DFT results

cobalt disilicide (space group No. 225), vacancy-assisted La migration, replacing silicon, with a silicon-site vacancy as its partner / optB86b-vdW on r²SCAN geometries (remark: not checked against measurements; a structure wasn't relaxed in its final electronic state; an upper bound; activation energies built on it missed their lab check) / migration barrier (in all three dimensions) 3.50 eV
diffusion of the pair of substitutional Ru and a vacancy on Cu sites along the (112)[1-10] symmetric tilt grain boundary in θ-CuAl2 / DFT-r2SCAN (remark: not checked against measurements; a path might leave an antisite behind; a lower path may exist) / migration barrier (along [1-10]) 2.72 eV / migration barrier (along [11-1]) 2.72 eV / migration barrier in the easiest direction minus the bulk's 0.85 eV / migration barrier in the easiest direction minus the bulk's, plus the segregation energy -0.72 eV
tantalum carbide (space group No. 225), vacancy-assisted Be migration, replacing carbon, with a carbon-site vacancy as its partner / RPBE on r²SCAN geometries (remark: not checked against measurements; activation energies built on it missed their lab check) / migration barrier (in all three dimensions) 2.64 eV / top of the highest hop in which the guest moves (above the lowest guest-vacancy pair) 2.64 eV
cubic BAs (space group F-43m), Br migration by the interstitial mechanism, path: the lowest for long-range travel, charge -1 / DFT-r2SCAN (remark: not checked against measurements) / migration barrier 1.01 eV